DFT results

[GGA-PBEsol] trigonal TiW5 (space group No. 164): bulk resistivity × MFP, c direction = 10.42 10⁻¹⁶ Ω m²
[r²SCAN] SrCuGe (space group P63/mmc), +1.6% biaxial strain in the (11-20) plane, other dimensions held: ⟨dNN⟩ = 2.741 Å, distance from germanium to the closest atom in its first coordination shell = 2.421 Å, maximum distance from Ge to its first-shell neighbors = 2.431 Å
[sX-LDA] monoclinic Ag2CdSiSe2S2 (space group No. 7) (remark: doubtful: it includes the strain energy of another functional's geometry): energy of mixing ΔE_mix (reference states: Ag2CdSiS4 and Ag2CdSiSe4, both in space group Pmn21) = 0.969 meV atom⁻¹
[r²SCAN] Hg2CdSeTe2 (space group Imm2), at 3 GPa: cell volume per atom = 31 Å³ per atom